Computed values

crystal, space group, case, theory, remark, result
Ga₅AgTa₂, P4/mmm, same cell size and shape as Ta₂AgAl₅, PBEsol, -, density of states within about 0.2 eV of the Fermi level 0.462 states/eV per atom
W2VSi2Ge, Cmmm, -, r2SCAN, -, "density of states within about 0.2 eV of the Fermi level 0.636 states/eV per atom; Drude plasma energy (mean over directions) 6.508 eV; resistivity times mean free path, ρλ (mean over directions) 7.621 10⁻¹⁶ Ω m²"
cubic MoBaO₃, -, "under biaxial strain of +3.6% in the (001) plane, other dimensions fixed", v2-sregTM, -, density of states within about 0.2 eV of the Fermi level 0.446 states/eV per atom
ScO2, P-1, +2% uniaxial strain along [001], PBEsol, -, "density of states within about 0.2 eV of the Fermi level 0.306 states/eV per atom; energy relative to the unstrained cell 1.751 meV/atom; uniaxial stress, positive in tension 2.605 GPa"
AuTa₂Si, P4/mmm, -, HSEsol, -, density of states within about 0.2 eV of the Fermi level 0.367 states/eV per atom; mean Fermi velocity 5.577 10⁵ m/s
1T-palladium diselenide, -, under uniaxial strain of +2% in the [0001] direction, PBEsol, -, "density of states within about 0.2 eV of the Fermi level 0.416 states/eV per atom; mean Fermi velocity 5.789 10⁵ m/s; energy relative to the unstrained cell 1.358 meV/atom; uniaxial stress, positive in tension 1.149 GPa"
Al₃Fe₂Ca, P4/mmm, sheared by +1.12% between the [110] and [001] axes, LDA, -, density of states within about 0.2 eV of the Fermi level 1.088 states/eV per atom; spin polarisation near the Fermi level -37.89 %; largest spin moment on one atom 1.340 μB
InPt₂Mg, P4/mmm, -, OFR2, -, density of states within about 0.2 eV of the Fermi level 0.260 states/eV per atom
WTa₂CB₂, Amm2, -, HISS+SOC, -, density of states within about 0.2 eV of the Fermi level 0.362 states/eV per atom
RbCd₄P₂Bi, R3̄m, -, optB86b-vdW, -, density of states within about 0.2 eV of the Fermi level 0.136 states/eV per atom
GaPd₂Mg, P6₃/mmc, -, HSE06, -, density of states within about 0.2 eV of the Fermi level 0.305 states/eV per atom
AgPdCa₂P₂, P6̄m2, same cell size and shape as Ca₂PdCuP₂, r2SCAN, -, "density of states within about 0.2 eV of the Fermi level 0.158 states/eV per atom; Drude plasma energy (mean over directions) 4.247 eV; Drude plasma energy (in the basal plane) 5.200 eV; Drude plasma energy (along c) 0.172 eV; resistivity times mean free path, ρλ (mean over directions) 24.80 10⁻¹⁶ Ω m²; resistivity times mean free path, ρλ (in the basal plane) 16.54 10⁻¹⁶ Ω m²"
Ni₂WTi₃, P4/mmm, -, WC, -, density of states within about 0.2 eV of the Fermi level 1.190 states/eV per atom
PdV₅, Cmmm, pressure: 1.5 GPa, r2SCAN, -, density of states within about 0.2 eV of the Fermi level 0.848 states/eV per atom
ordered Hf₀.₅Zr₀.₅RuSb, P4̄m2, under uniaxial strain of +1.2% in the [110] direction, HSEsol, -, "density of states within about 0.2 eV of the Fermi level 0.999 states/eV per atom; energy relative to the unstrained cell 1.393 meV/atom; uniaxial stress, positive in tension 1.925 GPa"
InCu₆Cd, P6̄m2, -, r²SCAN+D3(BJ), doubtful, density of states within about 0.2 eV of the Fermi level 0.294 states/eV per atom
GaIn₂P₂Sb, P3m1, -, HSE06, -, density of states within about 0.2 eV of the Fermi level 0.043 states/eV per atom; shear modulus (Hill average) 31.07 GPa; Young's modulus (Hill average) 79.50 GPa; elastic constant C11 100.6 GPa; elastic constant C12 39.79 GPa; elastic constant C13 33.42 GPa
Si₂CGe, P6₃mc, -, LDA+SOC, -, density of states within about 0.2 eV of the Fermi level 0.176 states/eV per atom
LaScAl2, Fm-3m, -, HSE06, -, density of states within about 0.2 eV of the Fermi level 0.320 states/eV per atom; mean Fermi velocity 5.527 10⁵ m/s
GaTiSi, Cmcm, pressure: 9 GPa, PBEsol, -, density of states within about 0.2 eV of the Fermi level 0.475 states/eV per atom
Ti3RuAl2, P4/mmm, -, PBEsol, -, density of states within about 0.2 eV of the Fermi level 1.105 states/eV per atom; shear modulus (Hill average) 48.07 GPa; Young's modulus (Hill average) 128.7 GPa; elastic constant C11 241.4 GPa; elastic constant C12 80.03 GPa; elastic constant C13 125.0 GPa
Zr₃S₅Te, P3m1, under uniaxial strain of -1.5% in the [112̄0] direction, HSE06+D3(BJ), -, "density of states within about 0.2 eV of the Fermi level 0.158 states/eV per atom; energy relative to the unstrained cell 2.060 meV/atom; uniaxial stress, positive in tension -1.879 GPa"
NiFeO₃, R3̄, -, r2SCAN, -, density of states within about 0.2 eV of the Fermi level 0.313 states/eV per atom; spin polarisation near the Fermi level 99.84 %; largest spin moment on one atom 3.349 μB
CuAu₂SbSe₄, I4̄2m, pressure: 0.5 GPa, HSE06, -, density of states within about 0.2 eV of the Fermi level 0.045 states/eV per atom
anti-CdI2-type ditantalum carbide, -, ε_biax = +0.8% in the (112̄0) plane, LDA, -, "density of states within about 0.2 eV of the Fermi level 0.244 states/eV per atom; energy relative to the unstrained cell 3.013 meV/atom; mean in-plane stress, positive in tension 4.393 GPa"
CuTaGe₂, P4/nmm, -, TM, doubtful: the cell isn't fully relaxed, density of states within about 0.2 eV of the Fermi level 0.249 states/eV per atom
BiInS, P2₁/m, -, MS2, -, density of states within about 0.2 eV of the Fermi level 0.163 states/eV per atom
Sc₄Te₃, R3̄m, same cell size and shape as Sc₄Se₃, LDA, -, density of states within about 0.2 eV of the Fermi level 0.597 states/eV per atom
Ni₃La₂Ge, P6̄m2, ε_biax = +0.5% in the (0001) plane, LDA, -, "density of states within about 0.2 eV of the Fermi level 0.646 states/eV per atom; energy relative to the unstrained cell 0.544 meV/atom; mean in-plane stress, positive in tension 0.933 GPa"
MgScCu, Cmcm, on the lattice of MgScPt, PBEsol, -, "density of states within about 0.2 eV of the Fermi level 0.696 states/eV per atom; Drude plasma energy (mean over directions) 4.290 eV; resistivity times mean free path, ρλ (mean over directions) 11.81 10⁻¹⁶ Ω m²"
YNbSi, P4/nmm, -, r2SCAN, -, density of states within about 0.2 eV of the Fermi level 0.989 states/eV per atom; elastic constant C11 125.9 GPa; elastic constant C12 135.8 GPa; elastic constant C13 65.51 GPa; elastic constant C33 183.3 GPa; elastic constant C44 66.88 GPa
B2 CoAl, Pm-3m, -, HISS, -, density of states within about 0.2 eV of the Fermi level 0.177 states/eV per atom; mean Fermi velocity 3.644 10⁵ m/s